First-principles data

When ordered Sb$_2$Se$_{1.5}$Te$_{1.5}$ [Cm, No. 8] is calculated with PET-OMat-S+D3(BJ) (machine-learned potential), the average volume per atom is 29.0 Å3/atom.
We ran PBEsol on SnHgSr [P6$_3$mc, No. 186] and found that its average volume per atom is 27.9 Å3/atom.